Simulation summary

CdBeSSe in Pmn21, orthorhombic, (001)-plane biaxial strain: +1.6%
functional: DFT-PBEsol
atomic volume: 21 Å³/atom